Calculated properties

r2SCAN+rVV10//rev-vdW-DF2 gives Rh(CO)₂(ads) → Rh(CO)(ads) + CO(ads) on RhAl(110) (Al/Rh termination, Al precoverage 11.9 nm⁻²) (slab cell with a surface area of 1.01 nm²) (remark: the same calculation in rev-vdW-DF2 missed its lab check on clean surfaces' barriers; the barrier may be too high, as the path starts above the reactants' lowest state) an activation barrier from the adsorbed reactant of 0.52 eV and an energy of the transition state less that on the clean surface, both relative to the gas of -0.16 eV.